HSEsol run on orthorhombic LaLuAg2Cu2Zn6 (Imm2, No. 44), -0.8% equibiaxial strain in (010) finished: density of states within about 0.4 eV of the Fermi level = 0.374 states/eV per atom, energy relative to the unstrained cell = 1.210 meV/atom, mean in-plane stress, positive in tension = -1.428 GPa